First-principles data

compound, symmetry, system, theory, result
wurtzite GaN, #186, "nearest-neighbor Mn_Ga–Zn_Ga pair, q = 0, S = 3/2, approximate Cs symmetry", DD-PBE0 on HSE06 geometries, total spin-up minus spin-down population of the Ga atoms 0.10 electrons; total spin-up minus spin-down population of the Mn atoms 2.99 electrons; total spin-up minus spin-down population of the N atoms -0.10 electrons; total spin-up minus spin-down population of the Zn atoms 0.00 electrons
monoclinic Ga2O3, -, "nearest-neighbor Hf_Ga–Zn_Ga pair, net charge +1, electron spin 1/2, host Ga sites with 4 bonds to O averaging 1.84 Å and 6 averaging 2.00 Å, symmetry close to C1", DD-PBE0 on HSE06 geometries, total spin-up minus spin-down population of the Ga atoms -0.02 electrons; total spin-up minus spin-down population of the Hf atoms 0.00 electrons; total spin-up minus spin-down population of the O atoms 1.02 electrons; total spin-up minus spin-down population of the Zn atoms 0.00 electrons